[r²SCAN with the coupling to phonons] orthorhombic Ti4C3 in Cmmm, spin-orbit: if heavy: γ (r2SCAN, with SOC correction if any) = 8.67 mJ/(mol K²)
[r²SCAN with the coupling to phonons] hexagonal NaNb2CS2 in P6_3/mmc, spin-orbit: if heavy: γ (r2SCAN, with SOC correction if any) = 4.95 mJ/(mol K²)
[Eliashberg theory (on r²SCAN's linear response, with PBEsol's spin-orbit correction)] Hf6O in R-3: γ (r2SCAN, with SOC correction if any) = 5.11 mJ/(mol K²), anisotropic Eliashberg T_c (r2SCAN, with any spin-orbit correction) = 0.0 K, λ_ep = 0.21, isotropic Migdal–Eliashberg critical temperature = 0.0 K, λ_ep⟨(ħω)²⟩ in r²SCAN, including any correction for spin–orbit coupling = 47 meV², logarithmic average phonon frequency ω_log in r2SCAN, including any spin-orbit correction = 12.0 meV
[r²SCAN with the coupling to phonons] Sc2Si3 in Fdd2: γ (r2SCAN, with SOC correction if any) = 5.14 mJ/(mol K²)
[r²SCAN with the coupling to phonons] rhombohedral ScV2MoC3H in R3m, spin-orbit: if heavy: γ (r2SCAN, with SOC correction if any) = 18.24 mJ/(mol K²)
[r²SCAN with the coupling to phonons] orthorhombic La5Pd4S in Immm, spin-orbit: if heavy: γ (r2SCAN, with SOC correction if any) = 33.69 mJ/(mol K²)
[r²SCAN with the coupling to phonons] Ti4NbO5 in C2/m, spin-orbit: if heavy: γ (r2SCAN, with SOC correction if any) = 18.17 mJ/(mol K²)
[r²SCAN with the coupling to phonons] Zr2Tc2C3 in C2/m, spin-orbit: if heavy: γ (r2SCAN, with SOC correction if any) = 5.64 mJ/(mol K²)
[r²SCAN with the coupling to phonons] tetragonal BaZn2Ga2 in I4/mmm, spin-orbit: if heavy: γ (r2SCAN, with SOC correction if any) = 7.21 mJ/(mol K²)
[r²SCAN with the coupling to phonons] rhombohedral Mg2CdB2 in R-3m, spin-orbit: if heavy: γ (r2SCAN, with SOC correction if any) = 3.07 mJ/(mol K²)
[r²SCAN with the coupling to phonons] Ca2ZnC6 in P-3m1, spin-orbit: if heavy: γ (r2SCAN, with SOC correction if any) = 8.42 mJ/(mol K²)
[r²SCAN with the coupling to phonons] tetragonal CaZr2MoIn2 in P4/mmm, spin-orbit: if heavy: γ (r2SCAN, with SOC correction if any) = 12.16 mJ/(mol K²)